First-principles data

PBEsol predicts that GeSi7 (space group Pmm2) has a volume of 20.3 Å³ per atom.

PET-OMAD-S (machine-learned potential) predicts that In2GaAlSb4 (space group P3m1) has a volume of 31.6 Å³ per atom.